First-principles data

Compound, Symmetry, Functional, Remark, Mixing energy relative to BaAg2 and BaCu2 in the P6/mmm structure [meV/atom]
AgCuBa, No. 38, r2SCAN+rVV10+SOC, doubtful: it includes the strain energy of another functional's geometry, 16.58